DFT results

harmonic transition-state theory on optB88-vdW//rev-vdW-DF2 run on reaction MoH2Cp2* → MoHCp2* + H* on Mo(110) precovered with 11.4 O per nm², supercell area of 1.75 nm² (remark: the same calculation in rev-vdW-DF2 missed its lab check on clean surfaces' barriers; the layer has a lower arrangement that the search missed; the barrier may be far too high, as the path may not begin at the reactant's lowest pose; the layer rearranges into a higher form than its reference, and a lower one may exist; a lower path, on which other bonds change too, may exist; may be too fast, as any rise to the separated fragments isn't counted) finished: lg(k_fwd/s⁻¹) at 200 °C = -3.7, lg(k_fwd/s⁻¹) at 300 °C = -0.7, lg(k_fwd/s⁻¹) at 400 °C = 1.5, log10 of the probability of reaction per impinging gas molecule at 300 °C, provided the layer does not block it = -4.1
harmonic transition-state theory on RPBE//rev-vdW-DF2 run on reaction RuO(Cp)* → RuO* + (Cp)* on Ru(10-15) (remark: the barrier may be too low, as DFT didn't follow the whole path) finished: lg(k_fwd/s⁻¹) at 200 °C = 9.0, lg(k_fwd/s⁻¹) at 300 °C = 9.7, lg(k_fwd/s⁻¹) at 400 °C = 10.2, lg(k_rev/s⁻¹) at 300 °C, site-normalised, unit coverages = 6.6
harmonic transition-state theory on rev-vdW-DF2 run on the reaction Rh(CH3)(CO)2* + H* → Rh(CO)2* + CH4* on Rh(211) (remark: this method missed its lab check on barriers) finished: 200 °C forward rate constant per site at unit coverages, log10(k/s⁻¹) = 5.2, 300 °C forward rate constant per site at unit coverages, log10(k/s⁻¹) = 6.6, 400 °C forward rate constant per site at unit coverages, log10(k/s⁻¹) = 7.6, lg(k_rev/s⁻¹) at 300 °C, site-normalised, unit coverages = 6.1
harmonic transition-state theory on optB88-vdW//rev-vdW-DF2 run on formation of Ir* and C2H4* from Ir(C2H4)* on Ir(111) precovered with 9.7 × 10¹⁴ Zn atoms/cm², supercell area of 1.03 nm² (remark: the same calculation in rev-vdW-DF2 missed its lab check on clean surfaces' barriers; the surface itself rearranges; only an estimate, as no saddle converged) finished: lg(k_fwd/s⁻¹) at 200 °C = -3.5, lg(k_fwd/s⁻¹) at 300 °C = -0.6, lg(k_fwd/s⁻¹) at 400 °C = 1.3, lg(k_rev/s⁻¹) at 300 °C, site-normalised, unit coverages = 8.4